Computed values

rev-vdW-DF2//r²SCAN+rVV10 predicts that the reaction Al* + 3 CH3OH(g) → Al vacancy holding 3 H + Al(OCH3)3(g) at a top Al atom (originally bonded to 3 O) on bare α-Al2O3(0001) (1.37 nm² cell) (remark: r2SCAN+rVV10 missed its lab check on which materials etch) has an overall reaction energy per atom removed of -0.42 eV. r2SCAN gives substitutional H on an O site (H_O) in amorphous InGaZnO4 quenched at 270 K/ps (charge +1, with H bonded to Ga at 1.61 Å, Ga at 1.75 Å, and 2.67 Å from the nearest O) (remark: a learned potential made the glass; this method's wavenumbers just missed their lab check) a highest harmonic wavenumber of H of 1818 cm-1 and a Bader charge of H of -0.44 e. r²SCAN+rVV10 gives AlN (wurtzite), Er content 50% of cation sites (stress-free, one quasi-random Al24Er24N48 cell) a longitudinal sound speed along c at open circuit of 5.78 km/s. r²SCAN+rVV10 predicts that a shorted capacitor of polar (Pca21) Hf0.5Zr0.5O2 (111) between Ru(0001) electrodes (6 cation planes thick, ordered alloy, at +1% biaxial strain, hcp Ru strained to fit the film, abrupt single-domain model, polarization counted from cubic fluorite, at the interface that the polarization points toward) (remark: not checked against measurements) has a distance from the film's outermost cations to the electrode's first plane of 2.78 Å, a buckling of the electrode's first plane of 0.15 Å, a Bader charge of the nearer half of the electrode of -0.71 e/nm², a mean Bader charge of the film's outermost O of -1.27 e and a greatest height of the film's O beyond its outermost cations of 0.78 Å. HSE06-D3(BJ)//r²SCAN+rVV10 gives the reaction BCl3(g) + H* → BCl2* + HCl(g) (exchange with a surface group; the two bonds swap partners) at a surface Si atom that is rebonded to a step on Si(001)-(2×1)-H surface with SB steps (rebonded) (4.73 nm² cell) (remark: not checked against measurements) an activation barrier (from the adsorbed state) of 1.41 eV, a transition-state energy (relative to the separated reactants) of 1.02 eV, a reverse barrier (from the adsorbed products) of 0.76 eV and an overall barrier (largest rise from any state to a later one, desorption included) of 1.41 eV. harmonic transition-state theory on optB88-vdW//rev-vdW-DF2 predicts that the surface step CH3C(CH2)N* + O* → CH3C(CH)N* + OH* on the (111) face of nickel (remark: the same calculation in rev-vdW-DF2 missed its lab check on barriers) has a log10 of the forward rate constant in s⁻¹ (200 °C, per site at unit coverages) of 0.3, a log10 of the forward rate constant in s⁻¹ (300 °C, per site at unit coverages) of 2.6, a log10 of the forward rate constant in s⁻¹ (400 °C, per site at unit coverages) of 4.2 and a log10 of the backward rate constant in s⁻¹ (300 °C, per site at unit coverages) of 4.2. PBE0-D3(BJ) on r²SCAN+rVV10 geometries predicts that the reaction Si-C + HF → Si-F + H-C of one molecule with one Si-C bond in amorphous Si40O40N18C10H14 cell representing SiOCN with 11 at.% H (at one 1.84 Å bond picked for a low transition state, with the attacked Si bonded to 2 O, 1 N and 1 C, and the leaving C to 4 Si at angles of 96°, 103° and 119° to the bond) (remark: the glass is a bond-switching model; the highest of 2 saddles; the H passes by way of another atom; a higher saddle may lie on the way) has a calculated gap of the cell at Γ (at the transition state) of 4.95 eV. r²SCAN+rVV10//rev-vdW-DF2 gives BBr(ads) on Mo(321) (remark: the same calculation in rev-vdW-DF2 missed its lab check; some starts fell apart, so it may be short-lived) a formation energy (against BH3(g), HBr(g) and H2(g)) of -3.08 eV. r²SCAN+rVV10 gives one Cl2 molecule in amorphous phosphosilicate with a 1:8 phosphorus-to-silicon atom ratio (represented by Si32P4O74) (at one cell's lowest site, centred 2.92 Å from the nearest atom of the undisturbed glass, closest contact Cl to O 2.89 Å, at rest) (remark: the glass is a bond-switching model) a harmonic wavenumber of the guest with the glass held still (highest mode) of 550 cm-1, a harmonic wavenumber of the guest with the glass held still (2nd highest mode) of 160 cm-1, a harmonic wavenumber of the guest with the glass held still (3rd highest mode) of 100 cm-1, a harmonic wavenumber of the guest with the glass held still (4th highest mode) of 90 cm-1, a harmonic wavenumber of the guest with the glass held still (5th highest mode) of 60 cm-1 and a harmonic wavenumber of the guest with the glass held still (6th highest mode) of 60 cm-1. PBEsol + Landauer transport gives fcc copper(111) electrodes sandwiching roughly 10 Å of melt-quenched W2B (the lowest in energy of 3 small samples, listed from the bottom up, close-packed rows parallel, the two leads aligned) (remark: the same calculation in r2SCAN missed its lab check on sharp joins of pure metals; a learned potential made the glass; the film has reacted with the leads) a specific resistance of 2.19 fΩ m², a mean electron reflection probability of 70.9 % and a Landauer conductance per area of 0.3242 ×10¹⁵ S/m². HSE06-D3(BJ)//r²SCAN+rVV10 predicts that the reaction Zn* + TMEDA(g) → Zn(TMEDA)* (TMEDA = tetramethylethylenediamine) at a top Zn atom (originally bonded to 5 F) on ZnF2(110) (1.65 nm² cell) (remark: not checked against measurements) has a reaction energy of the ligand's uptake of -2.38 eV. ωB97M-V//ωB97X-D3(BJ) gives the gas-phase dissociation TaF5(NCMe)⁺ (rearranged) → TaF4(NCMe) + F⁺ (NCMe: acetonitrile) (remark: not checked against measurements) a dissociation energy at 0 K of 11.76 eV.